Compound	Symmetry	Method	Result
brucite magnesium dihydroxide	P-3m1, #164	DFT-HSE06	calculated min. direct gap 6.45 eV
monoclinic Na3In2RhS6	C2/m, #12	r2SCANh	calculated min. direct gap 2.81 eV; ρ 4.16 g/cm3; E_compound − E_competing phases 5 meV per atom